Calculated properties

gaseous BCl3(SMe2), name: trichloro(dimethyl sulfide)boron by binary-encounter-Bethe (BEB) theory on G0W0 levels//ωB97X-D3(BJ) (remark: not checked against measurements) => total ionization cross section at an incident electron energy of 12 eV 0.670 Å², total ionization cross section at an incident electron energy of 15 eV 3.32 Å², total ionization cross section at an incident electron energy of 20 eV 8.55 Å², total ionization cross section at an incident electron energy of 30 eV 15.8 Å², total ionization cross section at an incident electron energy of 50 eV 21.4 Å², total ionization cross section at an incident electron energy of 70 eV 22.3 Å²
baddeleyite-type hafnia, complex of a Sn-for-Hf substitution and Li in an interstitial position (Sn_Hf–Liᵢ), total spin moment of 0 μB in the +1 charge state and 1 μB in the 0 charge state by HISS (remark: one charge is never the lowest (negative U); the host also self-traps holes; such values missed their lab check) => classical (Franck-Condon) emission energy for radiative hole capture at charge 0 3.75 eV